Simulation summary

- rutile germanium(IV) oxide (P4$_2$/mnm), iridium substituting for germanium (IrGe): DFT-r2SCAN Bader charge of the Ir atom (defect charge +2) 2.26 e, Bader charge of the Ir atom (defect charge +1) 2.14 e, Bader charge of the Ir atom (defect charge 0) 1.89 e, Bader charge of the Ir atom (defect charge -1) 1.55 e